Co2Ni [P-3m1] | EAM (force field) | frequency of the lowest Γ-point optical mode (negative values denote imaginary frequencies) 113.7 cm^-1
CsMnFeCl₆ [#149] | MACE-MPA-0 (machine-learned potential) (remark: not the ground state) | frequency of the lowest Γ-point optical mode (negative values denote imaginary frequencies) 37.96 cm^-1
CuGeO₃ [#161] | SevenNet-l3i5 (machine-learned potential) | frequency of the lowest Γ-point optical mode (negative values denote imaginary frequencies) 81.46 cm^-1
Ir7Mn2 [P-31m] | GGA-PBEsol (remark: not the ground state) | frequency of the lowest Γ-point optical mode (negative values denote imaginary frequencies) 87.26 cm^-1
Al₄Bi₃Sb [#107] | GGA-PBEsol | frequency of the lowest Γ-point optical mode (negative values denote imaginary frequencies) 46.20 cm^-1
RbZn₄As₃ [#123] | DFT-LDA (remark: doubtful: differences from other cells or methods may come from unequal k-meshes, smearings or other settings) | frequency of the lowest Γ-point optical mode (negative values denote imaginary frequencies) -25.40 cm^-1
Ca6SO2Br6 [P-31m] | r2SCAN+D3(BJ)-ATM | frequency of the lowest Γ-point optical mode (negative values denote imaginary frequencies) 55.82 cm^-1 | ⟨ε∞⟩ 3.452 | isotropically averaged refractive index n(λ → ∞) 1.858 | Δn (ne − no) -0.067
MnFe₁₄Co [#65] | PET-OMat-S (machine-learned potential) | frequency of the lowest Γ-point optical mode (negative values denote imaginary frequencies) 112.7 cm^-1
TaWAl₁₀ [#149] | PET-OMat-S (machine-learned potential) | frequency of the lowest Γ-point optical mode (negative values denote imaginary frequencies) 118.0 cm^-1
C12H12S4 [P21/c], at 3 GPa | rVV10 | frequency of the lowest Γ-point optical mode (negative values denote imaginary frequencies) 26.63 cm^-1
Pb₃In₄O₉ [#155] | SevenNet-l3i5 (machine-learned potential) | frequency of the lowest Γ-point optical mode (negative values denote imaginary frequencies) -81.38 cm^-1
Mg2Sc2Au [I4/mmm] | GGA-PBEsol | frequency of the lowest Γ-point optical mode (negative values denote imaginary frequencies) 73.28 cm^-1
RbHgTlCl6 [P312] | BLYP | frequency of the lowest Γ-point optical mode (negative values denote imaginary frequencies) 32.76 cm^-1
TaNbNi [#69] | HSE06 hybrid DFT | frequency of the lowest Γ-point optical mode (negative values denote imaginary frequencies) 41.37 cm^-1
La₂SiO₅ [#15], (001)-plane biaxial strain: -1.5% | r2SCAN meta-GGA | frequency of the lowest Γ-point optical mode (negative values denote imaginary frequencies) 36.93 cm^-1 | ⟨ε∞⟩ 3.398 | isotropically averaged refractive index n(λ → ∞) 1.843 [expt.: unstrained La2SiO5 (P21/c): refractive index 1.875 (at 589 nm, greatest principal value)]
HgSn₄S₂Te₃ [#139] | GGA-PBEsol | frequency of the lowest Γ-point optical mode (negative values denote imaginary frequencies) -79.15 cm^-1
C₆H₆N₂O₂ [#33], P = 4 GPa | rVV10 | frequency of the lowest Γ-point optical mode (negative values denote imaginary frequencies) 30.19 cm^-1
C₁₂H₃₂N₂Se₉ [#5] | HSE06+D3(BJ) | frequency of the lowest Γ-point optical mode (negative values denote imaginary frequencies) 22.19 cm^-1
In₃Ga₂N₃Sb₂ [#44] | SevenNet-0 (machine-learned potential) | frequency of the lowest Γ-point optical mode (negative values denote imaginary frequencies) 11.93 cm^-1
Pt3CuAl2 [P3m1] | GGA-PBEsol | frequency of the lowest Γ-point optical mode (negative values denote imaginary frequencies) 41.17 cm^-1
HfZr₂SiO₈ [#71] | SevenNet-0+D3(BJ) (machine-learned potential) | frequency of the lowest Γ-point optical mode (negative values denote imaginary frequencies) 64.56 cm^-1
Ca₂LaYGa₄Si₄ [#12] | MACE-MPA-0 (machine-learned potential) | frequency of the lowest Γ-point optical mode (negative values denote imaginary frequencies) 73.48 cm^-1
HfZr₃S₈ [#115] | MACE-MPA-0+D3(BJ) (machine-learned potential) | frequency of the lowest Γ-point optical mode (negative values denote imaginary frequencies) -28.15 cm^-1
NbRu₂Al [#123] | MACE-MPA-0 (machine-learned potential) | frequency of the lowest Γ-point optical mode (negative values denote imaginary frequencies) 151.8 cm^-1
PtAgIr₆ [#123] | SevenNet-0 (machine-learned potential) | frequency of the lowest Γ-point optical mode (negative values denote imaginary frequencies) 14.92 cm^-1
CuFePb [P4/nmm] | PET-OMat-S (machine-learned potential) | frequency of the lowest Γ-point optical mode (negative values denote imaginary frequencies) 59.62 cm^-1
Cd₂Zn₃Te₅ [#119] | WC | frequency of the lowest Γ-point optical mode (negative values denote imaginary frequencies) 28.07 cm^-1
KCNTe [Pbcm] | GGA-PBEsol (remark: doubtful) | frequency of the lowest Γ-point optical mode (negative values denote imaginary frequencies) 33.85 cm^-1
NbZn₂Ge [#123] | PET-MAD-S 1.6 (machine-learned potential) | frequency of the lowest Γ-point optical mode (negative values denote imaginary frequencies) 105.9 cm^-1
V₅IrSi₂ [#115] | PET-OMat-S (machine-learned potential) | frequency of the lowest Γ-point optical mode (negative values denote imaginary frequencies) 142.6 cm^-1
Ti₂CoNiSi₂ [#160] | PET-OMat-S (machine-learned potential) | frequency of the lowest Γ-point optical mode (negative values denote imaginary frequencies) 119.5 cm^-1
YRh2B2C [I4/mmm], at 5 GPa | r2SCAN meta-GGA | frequency of the lowest Γ-point optical mode (negative values denote imaginary frequencies) 110.2 cm^-1